Computed values

crystal & symmetry & system & method & result \\
\hline
TaWV2S8 & Pmm2 & +1.6% biaxial strain in the (010) plane & HSE06+D3(BJ) & DOS near E$_F$ (about ±0.4 eV) 0.104 states/eV per atom; spin polarization around the Fermi energy -4.24 %; maximum spin magnetic moment on a single atom 1.419 μ_B; E$_{strained}$ − E$_{unstrained}$ 7.206 meV per atom; average in-plane stress (tensile positive) 4.114 GPa \\
TiNiGe & P4/nmm, No. 129 & - & HSE & DOS near E$_F$ (about ±0.2 eV) 0.268 states/eV per atom \\